Computed values

crystal & space group & method & lowest zone-center optical phonon frequency (negative if imaginary) [cm⁻¹] \\
\hline
IrRh$_4$La$_2$As$_3$ & P-4m2 & MACE-MPA-0 (machine-learned potential) & -35.48 \\
Sr3Ca3Pb10 & C2 & PET-OMat-S (machine-learned potential) & 24.18 \\